Computed values

Crystal  Case  Method  Remark  σ_ion (total, electron impact, 15 eV) [Å²]  σ_ion (total, electron impact, 20 eV) [Å²]  σ_ion (total, electron impact, 30 eV) [Å²]  σ_ion (total, electron impact, 50 eV) [Å²]  σ_ion (total, electron impact, 70 eV) [Å²]  σ_ion (total, electron impact, 100 eV) [Å²]
gaseous CdF2  name: cadmium difluoride  binary-encounter-Bethe (BEB) theory on G0W0 levels//ωB97X-D3(BJ)  not checked against measurements  0.274  1.30  3.37  5.56  6.45  6.87